Calculated properties

Compound & Case & Method & Remark & Result \\
\hline
bare (111)-oriented iridium surface & Cl atom (bonded to Al, and to Ir of the surface; one of 2 alike) of intact adsorbed AlCl3, coverage 0.98 × 10¹⁴ cm⁻² & RPBE ΔSCF on r2SCAN+rVV10 geometries & not checked against measurements & chemical shift of the chlorine 2p3/2 binding energy relative to chlorine bonded to aluminum in AlCl$_{3}$ vapour, corrected by adding the work function of the adsorbate-free surface -2.50 eV \\
amorphous InGaZnO4 & Zn atom (neighbours O at 1.91, 1.96 and 2.02 Å; H at 1.76 Å; nearest metal Ga at 2.93 Å; 1.76 Å from the defect) at an O vacancy holding one H (charge +1; as H on metal; the missing O was bonded to 2 In, 1 Ga and 1 Zn; nearest metals In at 2.0 Å, Zn at 2.1 Å, Ga at 2.2 Å, In at 2.8 Å and Zn at 3.2 Å) & r2SCAN meta-GGA & not checked against measurements; a learned potential made the glass; without the cell's charged background, about 0.2 eV higher per unit of positive charge; with the core hole its sign may differ & initial-state Zn 1s core-level shift (CLS) from the mean Zn binding energy in the defect-free film 0.83 eV; defect-induced initial-state shift in the Zn 1s binding energy of the same atom 0.73 eV \\